First-principles data

non-crystalline InGaZnO4 formed by cooling at 270 kelvin per picosecond, Zn atom (bonded to 4 O at 2.00 to 2.10 Å), non-defective cell, melt-quench realization 5
functional: LAK on r2SCAN geometries
remark: such values missed their lab check; a learned potential made the glass
⁶⁷Zn quadrupole coupling constant (C_Q): 15.9 MHz